Computed values

ordered W0.5Mo0.5Se0.25Te1.75 in P3m1, neutral W vacancy (next to 3 Se and 3 Te), 36 atoms per supercell | rev-vdW-DF2 (remark: doubtful: the moment doesn't fit the electron count, so bands are partly filled on this k-mesh) | net magnetic moment of the simulation cell (spin only): 0.863 μ_B | maximum atom-resolved spin moment: 0.143 μ_B
AuGaAl in R-3m, Pt substituting for Au, 1 in 8 | DFT-PBE (remark: doubtful: it includes the strain energy of another functional's geometry) | substitution energy: -1.20 eV
SrBi2O6 in P-31m, (11-20) surface, 5.6 Å film | DFT-r2SCAN | IP: 7.43 eV
Fe3Mn3Ge2 in Amm2, Co incorporated on the Mn sublattice (site 1 of 2), 16.7% Co substitution | DFT (LDA) | density of states within about 0.4 eV of the Fermi energy: 1.184 states/eV per atom | spin polarization P close to the Fermi level: -3.51 % | net magnetic moment of the simulation cell (spin only): 19.13 μ_B | maximum atom-resolved spin moment: 1.746 μ_B